First-principles data

| Crystal | Case | Functional | Remark | Isotropic hyperfine constant a of yttrium-89 [MHz] | Y-89 axial HFCC b (A∥ = a_iso + 2b) [MHz] |
|---|---|---|---|---|---|
| cubic yttrium oxide | Hᵢ-Si_{Y} pair, charge +1, spin 1/2, on the Y site with 6 O at a mean 2.28 Å, about C1 symmetry, nucleus: Y with 6 O at 2.22 to 2.34 Å, 3.57 Å from the atom with the most spin | DD-PBE0 on HSE06 geometries | this charge is never the stable one; the isotropic part lacks core polarization | -7.79 | -0.63 |